{"formula": "SiH₂I₂/fluorinated rutile-TiO₂(110) (F_t 5.2 nm⁻², F_br 5.2 nm⁻²)", "case": "coverage 0.87 per nm², reacted: split into SiHF2I (with F2 from the surface, unbound) and HI (unbound), 1 Si-H and 1 I-Si bonds opened and 1 I-H bond formed", "xc": "r2SCAN+rVV10", "remark": "not checked against measurements; electrons probably enter the slab's conduction band, so it's sensitive to the cell and method; depends on the slab's thickness; the surface is metastable, as it has a lower form; other products may be lower", "reactive adsorption energy from the gas (negative if exothermic) [eV]": -1.90}